Simulation summary

## (11-20) rhombohedral KBiSeTe surface (R3m), 6.6 Å film
HISS+SOC results
theoretical energy gap: 1.03 eV

## Pd2AuIn2 (P4/mbm), (100) surface, 11.1 Å film
v2-sregTM results
workfunction: 4.33 eV

## tetragonal Au₃Mg₂Cu₂ (I4mm)
PBEsol results
remark: doubtful: the cell and its end members may not have kept one structure
enthalpy of mixing ΔH_mix from the I4/mmm end members Au₃Mg₄ and Au₃Cu₄: -27.62 meV/atom

## monoclinic NbWTi₄Si₂C₈ (Pm)
r2SCAN results
formation energy per atom: -0.15 eV/atom